At the PBE+D3(BJ) level, a lead-for-indium substitution (PbIn) (site 4 of 4) in In2GaP2As (P3m1) (1 in 12) (remark: doubtful) shows a total magnetization of the cell of 0.375 μ_B and a largest on-site spin moment of 0.085 μ_B. At the rev-vdW-DF2 level, a sheet of GeSb2Se2Te2 (R3m) (1 layer) shows a formation enthalpy of -0.12 eV per atom. According to PBE, the In2GaAlN4(11-20) surface (P3m1) (6.7 Å film) has a CBM depth below vacuum of 4.54 eV. At the PBE level, a (110) film of Fe3Ga (about 8 Å thick) shows a net magnetic moment μ of 1.68 μB/atom. According to PBE, ordered Zr0.5Hf0.5O2 (I-4m2) has a formation enthalpy of -3.46 eV per atom. At the PBE0@PBE level, the rhombohedral germanium monotelluride(11-20) surface (6.2 Å film) shows an ionization potential (IP) of 5.28 eV. At the PBE level, CoNi2SiGe5 (Imm2) shows an average DOS within approximately ±0.4 eV of the Fermi level of 0.367 states/eV per atom and a CoNi2Si6–CoNi2Ge6 mixing energy (Immm endmembers as reference) of 17.10 meV per atom. According to PBEsol, the beta-tin(II) fluoride(001) surface (12.4 Å film) (remark: doubtful: the cells may differ in a second way, such as a distortion that only some of them made, so their differences needn't come from the stated change) has an E_surf of 0.15 J/m². At the PBE level, the (001) surface of Ta3Ge2Si4 (C2) (20.0 Å film) shows an average distance from each atom to its closest neighbor of 2.603 Å, a slab thickness between the outermost nuclei of 18.35 Å and a minimum nearest-neighbour distance of 2.520 Å. At the PET-OMat-S (machine-learned potential) level, a neutral nitrogen-site vacancy (VN) (site 2 of 4) in Sc2InN3 (P-3m1) (36-atom cell, from the pure elements) shows an energy of formation of 1.19 eV. At the PBEsol level, a (100)-oriented film of Fe4Co (about 11 Å thick ({211} on the underlying cubic axes), with Mn for the outermost Fe) shows an average distance from each atom to its closest neighbor of 2.408 Å, a z_max − z_min of the atomic positions of 10.33 Å and a nearest-neighbor distance between a substituted site and the rest of the film of 2.393 Å. At the LDA level, In4B2P3As3 (Cm) shows an average DOS within approximately ±0.4 eV of the Fermi level of 0.051 states/eV per atom. According to PBE, a neutral monovacancy (VGe) (site 1 of 2) in R8 germanium (R-3) (32-atom cell, from the pure elements) has an energy of formation of 1.22 eV. According to r²SCAN, the (001) surface of tetragonal WSi2 (I4/mmm) (15.6 Å film) (remark: doubtful: it includes the strain energy of another functional's geometry) has an E_surf of 2.65 J/m². At the PET-OMat-S (machine-learned potential) level, N substituting for S (next to 4 Y) in KY2CuS4 (Cmcm) (1 in 16) shows a substitution energy E_sub of 3.21 eV. According to PBEsol, an oxygen-for-fluorine substitution (OF) (next to 1 Ba, 2 F and 2 Sr) in BaSrF2I2 (P2_1/m) (1 in 8) has a substitution energy E_sub of 3.84 eV.